Computed values

* hexagonal MgCN₂ (magnesium cyanamide) in P6₃/mmc, (10-11) surface plane, outermost layer half a plane of Mg, subsurface N, from the bulk band edges: r2SCAN ionization energy 4.70 eV
* trigonal InGeTe₃ in P-31m, (0001) surface plane, outermost layer 3 Te, subsurface Ge, from the bulk band edges: HSE06 ionization energy 5.60 eV